Computed values

Task: estimate the r²SCAN+rVV10 result for titanium-site cobalt (Co_Ti) in geikielite (MgO3Ti) (1 in 8).
Answer: substitution energy E_sub 8.05 eV

Task: estimate the DFT-r2SCAN result for Ga substituting for V in Ni3V2O8 (Cmce) (1 in 4).
Answer: lattice parameter a 5.778 Å, b-axis lattice constant 11.31 Å, c-axis lattice parameter 8.227 Å, average bond length at the dopant site (4 nearest neighbors) 1.874 Å and volumetric strain based on volume per atom -1.865 %